Simulation summary

Task: estimate the r2SCAN result for CaRh$_6$SiAs$_3$ in P-6m2, hexagonal.
Answer: 4p orbital population per As atom (occupied states) 3.5 and mean energy of the filled arsenic 4p states measured from the Fermi level -4.75 eV

Task: estimate the r2SCAN result for CeNiB$_4$ in I4/mmm, tetragonal.
Answer: 2p orbital population per B atom (occupied states) 2.4 and mean energy of the filled boron 2p states measured from the Fermi level -4.56 eV

Q: What does r²SCAN+rVV10 give for C$_{19}$H$_{14}$Cl$_2$O$_3$ in P2$_1$, monoclinic?
A: The 2p orbital population per C atom (occupied states) is 2.7, the occupied C 2p band center relative to the valence band maximum is -4.50 eV, the 1s orbital population per H atom (occupied states) is 0.7, the occupied H 1s band center relative to the valence band maximum is -5.27 eV, the 2p orbital population per O atom (occupied states) is 4.5 and the occupied O 2p band center relative to the valence band maximum is -3.37 eV.

Q: What does r2SCAN give for LaRu2Sb2 in I4/mmm?
A: The 5s orbital population per Sb atom (occupied states) is 1.5, the mean energy of the filled antimony 5s states measured from the Fermi level is -10.55 eV, the 5p orbital population per Sb atom (occupied states) is 3.2 and the mean energy of the filled antimony 5p states measured from the Fermi level is -4.22 eV.

Q: What does r2SCAN give for RbAcPtO$_3$ in C2/m, monoclinic?
A: The 5f orbital population per Ac atom (occupied states) is 0.5, the occupied Ac 5f band center relative to the valence band maximum is -3.22 eV, the 2p orbital population per O atom (occupied states) is 4.8 and the occupied O 2p band center relative to the valence band maximum is -3.46 eV.

Task: estimate the r2SCAN result for La$_2$FeRu$_3$ in R-3m, rhombohedral.
Answer: 5d orbital population per La atom (occupied states) 2.4, mean energy of the filled lanthanum 5d states measured from the Fermi level -2.31 eV, 4f orbital population per La atom (occupied states) 0.2, mean energy of the filled lanthanum 4f states measured from the Fermi level -1.50 eV, 3d orbital population per Fe atom (occupied states) 6.5 and mean energy of the filled iron 3d states measured from the Fermi level -2.94 eV

Q: What does r2SCAN give for CaFeRuGe$_2$ in I-4m2, tetragonal?
A: The 4p orbital population per Ge atom (occupied states) is 3.2 and the mean energy of the filled germanium 4p states measured from the Fermi level is -3.41 eV.

Task: estimate the r2SCAN result for La$_2$FeSi$_2$ in C2/m, monoclinic.
Answer: 5d orbital population per La atom (occupied states) 2.3, mean energy of the filled lanthanum 5d states measured from the Fermi level -2.14 eV, 4f orbital population per La atom (occupied states) 0.2, mean energy of the filled lanthanum 4f states measured from the Fermi level -1.59 eV, 3d orbital population per Fe atom (occupied states) 6.7 and mean energy of the filled iron 3d states measured from the Fermi level -2.72 eV

Task: estimate the r²SCAN+rVV10 result for C$_7$H$_{10}$FN$_3$O$_3$S in P-1, triclinic.
Answer: 2p orbital population per N atom (occupied states) 4.2, occupied N 2p band center relative to the valence band maximum -5.23 eV, 3p orbital population per S atom (occupied states) 1.5, occupied S 3p band center relative to the valence band maximum -6.89 eV, 2p orbital population per F atom (occupied states) 5.3 and occupied F 2p band center relative to the valence band maximum -5.58 eV

Task: estimate the r²SCAN+U result for SrMg$_{14}$NiO$_{16}$ in P4/mmm, tetragonal.
Answer: 3d orbital population per Ni atom (occupied states) 8.2, occupied Ni 3d band center relative to the valence band maximum -3.33 eV, 2p orbital population per O atom (occupied states) 5.5 and occupied O 2p band center relative to the valence band maximum -3.03 eV

Q: What does r2SCAN give for CuAu$_5$Si in P4/mmm, tetragonal?
A: The 3d orbital population per Cu atom (occupied states) is 9.8, the mean energy of the filled copper 3d states measured from the Fermi level is -2.43 eV, the 5d orbital population per Au atom (occupied states) is 9.7, the mean energy of the filled gold 5d states measured from the Fermi level is -4.82 eV, the 3p orbital population per Si atom (occupied states) is 3.1 and the mean energy of the filled silicon 3p states measured from the Fermi level is -4.90 eV.

Q: What does r2SCAN give for Y6AgSe5 in C2/m?
A: The 4d orbital population per Ag atom (occupied states) is 9.7, the mean energy of the filled silver 4d states measured from the Fermi level is -5.66 eV, the 4d orbital population per Y atom (occupied states) is 2.2, the 4p orbital population per Se atom (occupied states) is 4.6 and the mean energy of the filled selenium 4p states measured from the Fermi level is -4.99 eV.

Task: estimate the r²SCAN+U result for Na$_3$V(SO$_4$)$_3$ in P-1, triclinic.
Answer: 3d orbital population per V atom (occupied states) 3.1, occupied V 3d band center relative to the valence band maximum -2.39 eV, 3p orbital population per S atom (occupied states) 1.2, occupied S 3p band center relative to the valence band maximum -7.55 eV, 2p orbital population per O atom (occupied states) 4.9 and occupied O 2p band center relative to the valence band maximum -4.29 eV

Q: What does r2SCAN give for Ca$_{10}$Pt$_7$Si$_3$ in P6$_3$/mcm, hexagonal?
A: The 5d orbital population per Pt atom (occupied states) is 9.4, the mean energy of the filled platinum 5d states measured from the Fermi level is -3.29 eV, the 3p orbital population per Si atom (occupied states) is 3.5 and the mean energy of the filled silicon 3p states measured from the Fermi level is -3.04 eV.

Task: estimate the r2SCAN result for Ni$_9$AlB$_8$ in Cmcm, orthorhombic.
Answer: 3d orbital population per Ni atom (occupied states) 8.8, mean energy of the filled nickel 3d states measured from the Fermi level -2.56 eV, 3p orbital population per Al atom (occupied states) 2.2, mean energy of the filled aluminum 3p states measured from the Fermi level -4.40 eV, 2p orbital population per B atom (occupied states) 2.7 and mean energy of the filled boron 2p states measured from the Fermi level -6.07 eV

Task: estimate the r2SCAN result for Hf$_2$MoC$_3$ in P-3m1, trigonal.
Answer: 5d orbital population per Hf atom (occupied states) 2.8, 4d orbital population per Mo atom (occupied states) 4.8, 2p orbital population per C atom (occupied states) 3.3 and mean energy of the filled carbon 2p states measured from the Fermi level -3.91 eV

Q: What does r2SCAN give for Sr$_2$Ni$_2$Ge in C2/c, monoclinic?
A: The 3d orbital population per Ni atom (occupied states) is 9.0, the mean energy of the filled nickel 3d states measured from the Fermi level is -1.56 eV, the 4s orbital population per Ge atom (occupied states) is 1.7, the mean energy of the filled germanium 4s states measured from the Fermi level is -8.79 eV, the 4p orbital population per Ge atom (occupied states) is 3.7 and the mean energy of the filled germanium 4p states measured from the Fermi level is -2.82 eV.

Task: estimate the r2SCAN result for Ni$_5$Ga$_3$ in Pbam, orthorhombic.
Answer: 3d orbital population per Ni atom (occupied states) 8.9, mean energy of the filled nickel 3d states measured from the Fermi level -2.14 eV, 4s orbital population per Ga atom (occupied states) 1.2, mean energy of the filled gallium 4s states measured from the Fermi level -7.72 eV, 4p orbital population per Ga atom (occupied states) 2.5 and mean energy of the filled gallium 4p states measured from the Fermi level -4.62 eV

Q: What does r2SCAN give for 6H-Ru₂DyBa₃O₉?
A: The 5p orbital population per Ba atom (occupied states) is 5.9, the occupied Ba 5p band center relative to the valence band maximum is -12.12 eV, the 5d orbital population per Dy atom (occupied states) is 1.4, the occupied Dy 5d band center relative to the valence band maximum is -3.84 eV, the 4d orbital population per Ru atom (occupied states) is 5.7 and the occupied Ru 4d band center relative to the valence band maximum is -4.37 eV.

Q: What does r2SCAN give for Cs$_3$RbTe$_2$O$_8$ in P-3m1, trigonal?
A: The 5p orbital population per Cs atom (occupied states) is 6.0, the occupied Cs 5p band center relative to the valence band maximum is -5.73 eV, the 4p orbital population per Rb atom (occupied states) is 6.0, the occupied Rb 4p band center relative to the valence band maximum is -8.03 eV, the 5s orbital population per Te atom (occupied states) is 0.7 and the occupied Te 5s band center relative to the valence band maximum is -7.43 eV.

Task: estimate the r2SCAN result for Ba$_2$Mg$_4$GaSi$_3$ in P-4m2, tetragonal.
Answer: 5p orbital population per Ba atom (occupied states) 6.0, mean energy of the filled barium 5p states measured from the Fermi level -13.36 eV, 4s orbital population per Ga atom (occupied states) 1.6, mean energy of the filled gallium 4s states measured from the Fermi level -5.60 eV, 4p orbital population per Ga atom (occupied states) 2.8 and mean energy of the filled gallium 4p states measured from the Fermi level -1.80 eV

Task: estimate the r2SCAN result for NbCuGeSi in P4/nmm, tetragonal.
Answer: 4d orbital population per Nb atom (occupied states) 4.6, mean energy of the filled niobium 4d states measured from the Fermi level -2.94 eV, 3d orbital population per Cu atom (occupied states) 9.7, mean energy of the filled copper 3d states measured from the Fermi level -4.18 eV, 4s orbital population per Ge atom (occupied states) 1.3 and mean energy of the filled germanium 4s states measured from the Fermi level -9.56 eV

Task: estimate the r²SCAN+U result for Zn$_2$Ni$_3$O$_8$ in P6$_3$mc, hexagonal.
Answer: 3d orbital population per Zn atom (occupied states) 9.9, occupied Zn 3d band center relative to the valence band maximum -4.79 eV, 3d orbital population per Ni atom (occupied states) 8.0, occupied Ni 3d band center relative to the valence band maximum -4.23 eV, 2p orbital population per O atom (occupied states) 5.0 and occupied O 2p band center relative to the valence band maximum -3.58 eV

Q: What does r2SCAN give for Zr$_5$Au$_3$B in P6$_3$/mcm, hexagonal?
A: The 4d orbital population per Zr atom (occupied states) is 3.1, the mean energy of the filled zirconium 4d states measured from the Fermi level is -1.96 eV, the 5d orbital population per Au atom (occupied states) is 9.5, the mean energy of the filled gold 5d states measured from the Fermi level is -5.20 eV, the 2p orbital population per B atom (occupied states) is 2.5 and the mean energy of the filled boron 2p states measured from the Fermi level is -2.07 eV.